First-principles data

crystal, space group, case, functional, remark, calculated band gap [eV]
calcium iridium aluminum silicide (Ca3IrAl3Si2), P-62m, "(10-10) surface, film 17.8 angstroms in thickness", HSE06, -, 0.0
magnesium nickel silicide (MgNiSi), Pnma, "(010) surface, film 4.0 angstroms in thickness", HSE06, -, 0.0
Zr2PtSi2, Immm, "(100) surface, 7.6 Å film", PBEsol, -, 0.0
magnesium ruthenium hydride (Mg2RuH6), Fm-3m, "(111) surface, film 15.2 angstroms in thickness", HSE12, -, 5.0
scandium palladium silicide (Sc2PdSi2), P4/mbm, "(100) surface, film 12.6 angstroms in thickness", HSE06, -, 0.0
tantalum nickel aluminum germanide (TaNi2Al2Ge), I4/mmm, -, r2SCAN, -, 0.0
intermetallic YPtNi, P-62m, "(10-10) surface, film 5.9 angstroms in thickness", HSE06, -, 0.0
Ba2PSbSn, P21/m, -, N12-SX, -, 0.4
lead tin sulfide (Pb3SnS4), P21/m, "(010) surface, film 4.1 angstroms in thickness", SCAN+rVV10, -, 1.8
intermetallic Sc3CoCu2, P4/mmm, -, r2SCAN+rVV10, -, 0.0
intermetallic Sr4Ag, Fdd2, "(110) surface, film 10.4 angstroms in thickness", PBEsol, -, 0.0
BeCu2Se4Si, Amm2, -, HSE06, doubtful, 0.2
palladium copper germanide (Pd6Cu2Ge), P-62m, "(10-10) surface, film 12.5 angstroms in thickness", r2SCAN, -, 0.0
BaO4Sb2, C2/m, -, MS0, -, 3.4
intermetallic Zr4AgAu3Zn8, Imm2, -, r2SCAN+rVV10+SOC, -, 0.0
intermetallic Ni3PtPd3Al, C2/c, -, HSEsol, -, 0.0
La2GeI2, R-3m, -, HSE06, -, 0.7
intermetallic RhPd4Ni4, -, "(100)-oriented slab, ca. 8 Å thick, in the ordered crystal's own setting", HSE06, -, 0.0
Ba5SSe4, Immm, -, HISS, -, 3.2
intermetallic Fr6Rb2Cu5Ag3, Fmmm, -, r2SCAN+SOC, -, 0.0
O3SiZn ilmenite, -, "(11-20) surface, film 7.1 angstroms in thickness", HISS, -, 5.7
potassium silver bromide (K2AgBr5), I4mm, -, B3PW91, -, 1.1
AsMo2P3, Cm, "(010) surface, film 9.4 angstroms in thickness", PBEsol, -, 0.0
intermetallic HfAu2Zn, -, "(110)-oriented slab, ~9 Å thick", r2SCAN, -, 0.0
Al2CS, I-42d, "(110) surface, film 10.6 angstroms in thickness", r2SCAN, -, 1.7
lanthanum cobalt iridium germanide (LaCoIrGe2), I-4m2, "(100) surface, film 4.1 angstroms in thickness", PBEsol+DMFT, -, 0.0
potassium thallium gold iodide (KTlAu2I4), I222, -, GW (G0W0 from PBE), "doubtful: the step to a band edge, which was taken from another method's bands, may not hold here", 3.6
CaRu2As2, I4/mmm, "(100) surface, 6.2 Å film", HSE06, -, 0.0
InAl2As2Sb, Cm, -, HSEsol, -, 1.6
CaSn4Se6, Cmm2, "(100) surface, 8.7 Å film", r2SCAN, -, 0.0
sodium nickel oxide (NaNiO2), Pmmn, "(100) surface, film 5.6 angstroms in thickness", HSE06, -, 1.6
TaWReS6, Cm, "sheet, 3 layers", r2SCAN, -, 0.8